First-principles data

Crystal; Space group; Theory; Remark; Static dielectric constant
MgZnSeS; R3m, no. 160; r2SCAN; -; 7.8
KLaTiO₄; P4/nmm, no. 129; r2SCAN; -; 23.8
BaCa₂Te₃; P3̄m1, no. 164; r²SCAN and r²SCAN+rVV10; -; 11.4
BaSrTi₂N₄; P4mm, no. 99; r2SCAN; -; 28.5
Nd₂Mo₂O₇; I4₁/a, no. 88; r²SCAN+U and HSE06; -; 26.1
Sc2GeS4; Pnma; r2SCAN; -; 46.6
KNaNdNbO₅; P4/nmm, no. 129; r2SCAN; -; 12.9
BaSr(CO3)2; C2/c; r2SCAN; -; 7.4
MnBr2·2H2O; C2/m; r²SCAN+U+rVV10 and HSE06; has imaginary modes; 7.8
tetragonal rubidium hexabromotellurate; I4/m, no. 87; r²SCAN and r²SCAN+rVV10; -; 7.8
ScZrTaO₆; P4₂nm, no. 102; r2SCAN; -; 35.0
Ca₂TiO₄; Fddd, no. 70; r2SCAN; -; 10.0
Ba₂CaAs₂; P2₁/c, no. 14; r²SCAN and r²SCAN+rVV10; -; 16.4
CoTeO₄; P2₁/c, no. 14; r²SCAN+U and HSE06; -; 11.8
SrGeIrO₆; P3̄1c, no. 163; r²SCAN and HSE06; -; 13.8
BeP2; P21/c; r2SCAN; -; 8.8
iridium(III) bromide; C2/m, no. 12; r²SCAN and r²SCAN+rVV10; -; 5.9
Na2Ca(SO4)2; C2/c; r2SCAN; -; 7.1
Y₂O₂(O₂); C2/m, no. 12; r2SCAN; -; 11.6
cesium bromate; R3m, no. 160; r2SCAN; -; 5.6
AlVO₃; P2₁/m, no. 11; r²SCAN+U and HSE06; -; 8.3
Ba2CaSnSe4; P2/m; r²SCAN and r²SCAN+rVV10; -; 35.2
Ag₂In₂TeS₃; C2, no. 5; r²SCAN and r²SCAN+rVV10; -; 10.5
CsNdS₂; P6₃/mmc, no. 194; r²SCAN and r²SCAN+rVV10; -; 12.1